According to DFT (LDA), YNiAl [P-62m, #189] (remark: doubtful: it includes the strain energy of another functional's geometry) has an E_f of -0.6 eV per atom.
According to optB86b-vdW, Mg2CuAu4 [I4/mmm, #139] has an E_f of -0.3 eV per atom.
According to DFT-r2SCAN, Mg3Sc4Ru [P4/mmm] has an E_f of -0.2 eV per atom.
According to GAM, rock salt radium selenide [Fm-3m, #225] has an E_f of -1.6 eV per atom.
At the DFT (LDA) level, Al2B4As3Sb3 [P3m1, #156] shows an E_f of 0.1 eV per atom.
At the SCAN+rVV10 level, GeSi2 [P3m1, #156] (remark: doubtful: it includes the strain energy of another functional's geometry) shows an E_f of 0.0 eV per atom.
At the DFT-r2SCAN level, VNbW2C2 [Pm, #6] shows an E_f of -0.3 eV per atom.
At the MACE-MPA-0 (machine-learned potential) level, V8CrW3 [C2/m, #12] shows an E_f of 0.0 eV per atom.
According to optB88-vdW, In2C3N6 [C2/m, #12] has an E_f of 0.0 eV per atom.
At the DFT-PBEsol level, MgSr2Zn [P4/mmm] shows an E_f of -0.1 eV per atom.
According to DFT-r2SCAN, MnRuPtAl [F-43m] has an E_f of -0.7 eV per atom.
According to DFT-PBEsol, Li2AgSbS4 [I-42m, #121] has an E_f of -0.6 eV per atom.